Calculated properties

Al2C4Ta3Ti3 (P3m1, No. 156) was studied in DFT-LDA, where its electronic density of states near the Fermi level (within about 0.4 eV) equals 0.316 states/eV per atom.
CaMgO8Y4 (Amm2, No. 38) was studied in vdW-DF-cx, where its calculated band gap equals 3.15 eV.